DFT results

GeIn4S3 [No. 139] by PET-OMat-S (machine-learned potential) => bulk modulus 62 GPa
HLaSeTe [No. 6] by rVV10 => calculated smallest direct gap 1.725 eV
Al5As2P2Sb [No. 44], external pressure of 6 GPa by GGA-PBEsol => volume 21.5 Å³/atom
BaBi2O2SrTe3 [No. 8] by GGA-PBEsol => lowest optical phonon at the zone centre (negative if imaginary) 43.93 cm⁻¹